Computed values

When a C atom (in C2F3O2; bonded to 3 F and C) of reacted CF3COOH (split into C2F3O2 (on Zr) and H (on O)) on bare, unpassivated (-111) surface of the monoclinic polymorph of ZrO2 (coverage 0.75 per nm²) is calculated with r2SCAN ΔSCF on r2SCAN+rVV10 geometries (remark: its lab check passed, but had no case like this; other products may be lower), the C 1s binding energy (referenced to the vacuum level of the adsorbate-free surface, calibrated to one measured line) is 297.34 eV. When a C atom (in a molecule with no bond to the surface; bonded to 3 C and Ru; one of 2 alike) of intact adsorbed Ru(EtCp)2 on Ru(0001)-(1×1)-H with H in all fcc hollows (coverage 0.99 per nm²) is calculated with r2SCAN ΔSCF on r2SCAN+rVV10 geometries (remark: its lab check passed, but had no case like this; the hole is probably overscreened in this small cell), the C 1s BE (vs. E_F, one-point calibration to experiment) is 284.20 eV.